Simulation summary

a fit to the RPA's screening (on r²SCAN's bands) run on CsSiBS4 [I-4] finished: range-separation parameter μ = 1.22 Å⁻¹
a fit to the RPA's screening (on r²SCAN's bands) run on BaZn2P2 [Pnma] finished: range-separation parameter μ = 1.27 Å⁻¹
a fit to the RPA's screening (on r²SCAN's bands) run on KCdAs [P63/mmc] finished: range-separation parameter μ = 1.10 Å⁻¹
a fit to the RPA's screening (on r²SCAN's bands) run on K3BeH5 [Pnma] finished: range-separation parameter μ = 1.20 Å⁻¹
a fit to the RPA's screening (on r²SCAN's bands) run on lithium tetrahydridoborate [Cmc21] finished: range-separation parameter μ = 1.22 Å⁻¹
a fit to the RPA's screening (on r²SCAN's bands) run on vacancy-ordered double perovskite Rb2SnCl6 [Fm-3m] finished: range-separation parameter μ = 1.27 Å⁻¹
a fit to the RPA's screening (on r²SCAN's bands) run on zinc(II) sulfate [I-4] finished: range-separation parameter μ = 1.36 Å⁻¹
a fit to the RPA's screening (on r²SCAN's bands) run on Al3AsP2 [Cmc21] finished: range-separation parameter μ = 1.20 Å⁻¹
a fit to the RPA's screening (on r²SCAN's bands) run on cesium hexachlorobismuthate(III) [P21/c] finished: range-separation parameter μ = 1.18 Å⁻¹
a fit to the RPA's screening (on r²SCAN's bands) run on magnesium thioaluminate [Imma] finished: range-separation parameter μ = 1.28 Å⁻¹
a fit to the RPA's screening (on r²SCAN's bands) run on ordered BeIn0.75Al1.25S4 [Pm] finished: range-separation parameter μ = 1.29 Å⁻¹
a fit to the RPA's screening (on r²SCAN's bands) run on CoPS [Pca21] finished: range-separation parameter μ = 1.45 Å⁻¹
a fit to the RPA's screening (on r²SCAN's bands) run on NaCdCl3 [R-3] finished: range-separation parameter μ = 1.27 Å⁻¹
a fit to the RPA's screening (on r²SCAN's bands) run on antimonous chloride [Pnma] finished: range-separation parameter μ = 1.23 Å⁻¹
a fit to the RPA's screening (on r²SCAN's bands) run on NaCl-type caesium fluoride finished: range-separation parameter μ = 1.32 Å⁻¹
a fit to the RPA's screening (on r²SCAN's bands) run on KSnAs [P63mc] finished: range-separation parameter μ = 1.11 Å⁻¹
a fit to the RPA's screening (on r²SCAN's bands) run on defect chalcopyrite cadmium aluminum sulfide finished: range-separation parameter μ = 1.23 Å⁻¹
a fit to the RPA's screening (on r²SCAN's bands) run on Na7Lu7Cd2O16 [P222] finished: range-separation parameter μ = 1.40 Å⁻¹
a fit to the RPA's screening (on r²SCAN's bands) run on bismuth selenide iodide [P3m1] finished: range-separation parameter μ = 1.17 Å⁻¹
a fit to the RPA's screening (on r²SCAN's bands) run on Cs2SbBrCl4 [I4mm] finished: range-separation parameter μ = 1.20 Å⁻¹
a fit to the RPA's screening (on r²SCAN's bands) run on cubic caesium lead bromide finished: range-separation parameter μ = 1.07 Å⁻¹
a fit to the RPA's screening (on r²SCAN's bands) run on tetralithium silicate [Cm] finished: range-separation parameter μ = 1.40 Å⁻¹
a fit to the RPA's screening (on r²SCAN's bands) run on Na6BiH2Br [Fm-3m] finished: range-separation parameter μ = 1.04 Å⁻¹
a fit to the RPA's screening (on r²SCAN's bands) run on K2Li2TiS4 [P42/mcm] finished: range-separation parameter μ = 1.22 Å⁻¹
a fit to the RPA's screening (on r²SCAN's bands) run on Ba3P14 [C2] finished: range-separation parameter μ = 1.21 Å⁻¹
a fit to the RPA's screening (on r²SCAN's bands) run on NaBeP [Pnma] finished: range-separation parameter μ = 1.23 Å⁻¹
a fit to the RPA's screening (on r²SCAN's bands) run on HgPdS2 [C2/m] finished: range-separation parameter μ = 1.31 Å⁻¹
a fit to the RPA's screening (on r²SCAN's bands) run on rubidium germanium trichloride [R3c] finished: range-separation parameter μ = 1.16 Å⁻¹
a fit to the RPA's screening (on r²SCAN's bands) run on Cs2TeI6 [Fm-3m] finished: range-separation parameter μ = 1.10 Å⁻¹
a fit to the RPA's screening (on r²SCAN's bands) run on indium monobromide [Cmcm] finished: range-separation parameter μ = 1.14 Å⁻¹
a fit to the RPA's screening (on r²SCAN's bands) run on Rb3AgC4 [R-3m] finished: range-separation parameter μ = 1.19 Å⁻¹
a fit to the RPA's screening (on r²SCAN's bands) run on chalcopyrite ZnGeP2 [I-42d] finished: range-separation parameter μ = 1.25 Å⁻¹